Simulation summary

Calculations on L10 MnPt with GGA-PBEsol (remark: not the ground state; doubtful) yield a formation energy per atom of -0.2 eV per atom.
Calculations on CdMnTi2O6 in R3 with DFT-LDA (remark: doubtful: it includes the strain energy of another functional's geometry) yield a formation energy per atom of -2.6 eV per atom.
Calculations on WTiO4 in C2/m with GGA-PBE yield a formation energy per atom of -2.4 eV per atom.
With revPBE, we obtain for TiTa2C3 in P-3m1 (remark: doubtful: it includes the strain energy of another functional's geometry) a formation energy per atom of -0.8 eV per atom.
With GGA-PBE, we obtain for AlSn in Pm-3m a formation energy per atom of 0.2 eV per atom.
Calculations on ordered Ge0.375Si0.625 in R3m with LAK (remark: doubtful: it includes the strain energy of another functional's geometry) yield a formation energy per atom of 0.0 eV per atom.
With GGA-PBE, we obtain for Al2Zn5Co6 in P63/mmc a formation energy per atom of -0.1 eV per atom.
Calculations on Ba2YNbO6 in P4/mmm with SevenNet-l3i5 (machine-learned potential) yield a formation energy per atom of -2.9 eV per atom.